First-principles data

monoclinic Ba3SrMg2As4 [Cm, No. 8] was studied in HSE06 (remark: doubtful: it includes the strain energy of another functional's geometry), where its mixing energy relative to Ba2MgAs2 and Sr2MgAs2 in the Cmc21 structure equals -7.686 meV/atom.
Within HSE06, BaSr3Mg2As4 [Cm] (remark: doubtful: it includes the strain energy of another functional's geometry) is found to have a mixing energy relative to Ba2MgAs2 and Sr2MgAs2 in the Cmc21 structure of 15.89 meV/atom.